Simulation summary

Within PBEsol+DMFT, ZrCoGe in Pnma is found to have a maximum dynamically screened moment of a d shell in the paramagnetic state of 0.215 μ_B, a largest instantaneous d-shell magnetic moment of 1.434 μ_B and a quasiparticle mass enhancement of 1.290. Within HSE, the point defect Cu_{Hg} in HgCN2 in P21/c (1/8 substitution) is found to have a theoretical energy gap between occupied and unoccupied states of 2.071 eV, a total spin moment m_s of the cell of 1 μ_B and a maximum site-projected spin moment of 0.690 μ_B. Within HSE, Ru12RhPd in P2/m is found to have a density of states N(E) averaged over approximately E_F ± 0.4 eV of 0.847 states/eV per atom and an energy of mixing ΔE_mix (reference states: PdRu6 and RhRu6, both in space group R-3m) of 8.469 meV per atom. Zn3Pd in I4/mmm was studied in optB88-vdW, where its density of states N(E) averaged over approximately E_F ± 0.2 eV equals 0.306 states/eV per atom. Within HSE, W2Ir2ZrHf in Imm2 is found to have a v_t (polycrystal) of 2.537 km s⁻¹ and a Debye temperature Θ_D from the average sound velocity of 326.7 K. The (001) facet of Ni2CoTiSi2 in P21/m (13.9 Å thick film) was studied in HISS (remark: doubtful: it includes the strain energy of another functional's geometry), where its specific surface energy equals 2.7 J m-2. The (001) facet of SnO2 in Fd-3m (9.0 Å thick film) was studied in LDA, where its specific surface energy equals 1.1 J m-2. Within SevenNet-0 (machine-learned potential), the point defect N_{C} (next to 6 Zr) in Zr3YC2S2 in P3m1 (1/8 substitution) is found to have a substitution energy of -1.1 eV.